Simulation summary

* trigonal CrNiSe2 (P-3m1, No. 164), under uniaxial strain of +1.6% in the [1-100] direction, other dimensions fixed: GGA-PBEsol net spin moment 0.57 μB per atom
* trigonal MoReS4 (P-3m1, No. 164): DFT-LDA density of states within about 0.4 eV of the Fermi energy 0.451 states/eV per atom
* orthorhombic Ni3AgCu2Ge2 (Pmm2, No. 25): revPBE formation energy from the elements 0.01 eV per atom
* trigonal HfReS3Se (P3m1, No. 156): TPSS calculated energy band gap 0.00 eV
* beta-TiPt: GGA-PBEsol density of states within about 0.2 eV of the Fermi energy 1.449 states/eV per atom, ⟨v_F⟩ 3.827 10⁵ m/s
* tetragonal Pb2TiRuO6 (P4/mmm, No. 123): GGA-PBE (remark: doubtful) net spin moment 0.03 μB per atom
* hexagonal Pt4Ge3Si3 (P-6m2, No. 187), uniaxial strain ε = +3% along [11-20]: GGA-PBE cell volume per atom 17.4 A^3/atom
* tetragonal Pt2BC2 (I4/mmm, No. 139): SevenNet-l3i5 (machine-learned potential) Hill shear modulus 33.74 GPa, isotropic Young's modulus in the Voigt–Reuss–Hill (VRH) scheme 97.00 GPa, stiffness matrix element C11 242.9 GPa, stiffness matrix element C12 219.1 GPa, stiffness matrix element C13 169.4 GPa, stiffness matrix element C33 1005 GPa